clean TiN(100) surface, MoO2Cl2 adsorbed on a full inhibitor layer of 1,3-diisopropylimidazol-2-ylidene (bound by IiPr → C9H15N2* + ½ H2; 1.7 per nm²), 1.78 nm² periodic slab, gas held at 10 Pa; transition-state theory on r²SCAN+rVV10 (remark: not checked against measurements; its electronic state is in doubt; with estimated vibrations); log10 of the fractional coverage of physisorbed or chemisorbed intact molecules in equilibrium with the gas at 400 °C, not counting reactions: 0.0